Computed values

1. F2Hg (Pnma): hybrid DFT (HSE06) theoretical band gap 2.41 eV
2. Au2LaO4Sc (C2/m): DFT (r2SCAN) (remark: doubtful) harmonic mean of the directional hole effective masses 0.919 m_e
3. As2Ba3Bi (P-62m): DFT (PBEsol) enthalpy of formation -0.98 eV/atom
4. La3Mg4Y (P4/mmm): DFT (r2SCAN) average volume per atom 30.5 Å³/atom
5. Pt2Si4Zr3 (C2/m): PET-OMat-S (machine-learned potential) lowest zone-center optical phonon frequency (negative if imaginary) 75.48 1/cm
6. NdSBr (P4/nmm): DFT (PBEsol) stiffness matrix element C44 23.74 GPa, largest on-site spin moment 2.934 μB, Poisson's ratio (Hill) 0.305, polycrystalline longitudinal sound velocity 4.090 km/s, transverse acoustic velocity v_T in polycrystalline form 2.164 km/s, Debye temperature Θ_D from the average sound velocity 251.0 K
7. As2Mg (Cmce): TM enthalpy of formation -0.32 eV/atom
8. CrH6Na3 (C2/m), (001)-plane biaxial strain: -0.5%: hybrid DFT (HSE06) E_onset (α = 10 μm⁻¹) 5.339 eV, reflectivity at 589 nm 7.958 %, index of refraction at 589 nm 1.786, absorption index k at 589 nm 0.000, index of refraction at 193 nm 2.027, absorption index k at 193 nm 1.252